formula & symmetry & functional & remark & alloy formation enthalpy from the C2/m parent compounds TlAlBr$_4$ and InAlBr$_4$ [meV per atom] \\
\hline
TlInAl$_2$Br$_8$ & P$\bar{1}$ & r²SCAN+rVV10 & doubtful: it includes the strain energy of another functional's geometry & 0.185 \\